First-principles data

[revTPSS] FeSi2 (P4/mmm), Nb substituting for Si, 1 in 16: density of electronic states g(E) within roughly 0.4 eV on either side of the Fermi level = 0.466 states/eV per atom
[r2SCAN] Ca3Cu7MgZn (R-3m): density of electronic states g(E) within roughly 0.4 eV on either side of the Fermi level = 0.464 states/eV per atom
[r2SCAN] BaAu2Si (I41/amd), (110) facet, 3.8 Å film: E_vac − E_VBM = 3.46 eV
[PET-MAD-S 1.6 (machine-learned potential)] Al3GaSbAs3 (R3m): E_f = -0.46 eV atom⁻¹
[PBEsol] Pt7Ag6 (R-3m): E_f = 0.05 eV atom⁻¹
[PBEsol] InSb (P3m1), Te substituting for Sb, 1 in 18 (remark: doubtful: it includes the strain energy of another functional's geometry): substitution energy E_sub = -0.17 eV
[r2SCAN] KSnBr3 (Cmcm), (100) facet, 4.3 Å film (remark: doubtful: it includes the strain energy of another functional's geometry): surface energy per unit area = 0.13 J/m^2
[rVV10] AuInTe2 (Pccm), 2D sheet, 1 layer: E_f = -0.03 eV atom⁻¹
[LDA] NaO2Cl (C2/c), (100) surface, 5.8 Å film: calculated smallest valence-to-conduction band gap at the same k-point = 3.095 eV
[HISS+SOC] Cs2GeBr6 (Fm-3m), (111) surface, 12.3 Å film: E_vac − E_CBM = 4.50 eV
[HSE06+D3(BJ)] NbW2ReSe8 (Imm2), neutral vacant Se site (VSe) (site 4 of 4), 24-atom cell: calculated maximum bandgap in the neighbourhood of the Fermi energy = 0.822 eV, calculated E_gap (HOMO-LUMO) = 0.822 eV
[HSE06] Y8C4Bi (C2/m), (110) facet, 3.5 Å film: density of electronic states g(E) within roughly 0.2 eV on either side of the Fermi level = 0.513 states/eV per atom
[r2SCAN+rVV10] PdTe2 (P-3m1), P dopant on a Te site (PTe), 1 in 18: density of electronic states g(E) within roughly 0.4 eV on either side of the Fermi level = 0.420 states/eV per atom
[MS-PBEl] LaIn6 (P4/nbm), (101) surface, 7.8 Å film (remark: doubtful): density of electronic states g(E) within roughly 0.2 eV on either side of the Fermi level = 0.429 states/eV per atom
[BEEF-vdW] Zr4MoGe3 (I4/mcm): density of electronic states g(E) within roughly 0.4 eV on either side of the Fermi level = 0.650 states/eV per atom
[HSE06] Ba8Bi5Te (I-4), P dopant on a Bi site (PBi) (site 2 of 2), 1 in 10: density of electronic states g(E) within roughly 0.4 eV on either side of the Fermi level = 0.585 states/eV per atom
[PBEsol] MoPd12 (Im-3): ν_VRH = 0.364, isotropic aggregate V_P = 4.795 km/s, S-wave velocity of the polycrystalline material = 2.215 km/s, θ_D^el = 300.5 K
[HSE06] IrCo (P-3m1) (remark: doubtful: it includes the strain energy of another functional's geometry): E_f = -0.04 eV atom⁻¹
[HSE06] WMo2Se2Te4 (P-6m2), Sb dopant on a W site (SbW), 1 in 4: calculated E_gap (HOMO-LUMO) = 0.000 eV
[PBEsol] Sc5Ir4Pd (P4/mmm), (110) facet, 4.5 Å film (remark: doubtful): density of electronic states g(E) within roughly 0.2 eV on either side of the Fermi level = 0.605 states/eV per atom
[PBEsol+DMFT] CrZrCN (R3m), neutral Zr vacancy, 28-atom cell (remark: not the ground state): highest long-lived on-site d-electron moment in the paramagnetic (PM) phase = 2.602 Bohr magnetons, maximum equal-time d-shell moment = 2.966 Bohr magnetons
[HSE06] YPd2Si2, (100) thin film, about 8 Å thick, with Pt for the outermost Pd: calculated band gap E_g = 0.00 eV
[PBEsol] Ru3IrCo3 (P3m1): incompressibility = 296 GPa
[HSE06] full-Heusler Co2FeAl, Zn dopant on a Co site (ZnCo), 1 in 16 (remark: doubtful): net spin magnetisation per cell = 43 Bohr magnetons
[PET-OMat-S (machine-learned potential)] V7Pt (Im-3m), Ni dopant on a Pt site (Ni(Pt)), 1 in 4: substitution energy E_sub = 1.33 eV
[PBEsol] TiCoAl2 (R3m), (11-20) surface, 4.3 Å film: work function Φ = 3.95 eV
[r2SCAN+D3(BJ)] GaSnTe (R-3m), 2D sheet, 1 layer: cleavage energy = 0.24 J/m^2
[MS0] Li5AlS4 (P21/m), Ge substituting for Al, 1 in 4: net spin magnetisation per cell = 0.999 Bohr magnetons, largest atomic spin magnetic moment = 0.203 Bohr magnetons
[HISS] Ti5WGe2Si2 (Cmmm), (010) facet, 8.7 Å film: density of electronic states g(E) within roughly 0.2 eV on either side of the Fermi level = 0.425 states/eV per atom
[r2SCAN] Pd3As (P1): lattice constant a = 4.839 Å, cell length b = 7.514 Å, c lattice constant = 7.514 Å
[PBEsol] Ti2PdN (R-3m), (11-20) surface, 8.8 Å film: density of electronic states g(E) within roughly 0.2 eV on either side of the Fermi level = 0.619 states/eV per atom
[EAM (force field)] Ta3Mo4 (I4/mmm): volume per atom = 16.5 Å3/atom